Formula; Space group; Functional; Resistivity times mean free path along worst axis [×10⁻¹⁶ Ω m²]
Mg; P63/mmc; r²SCAN; 10.7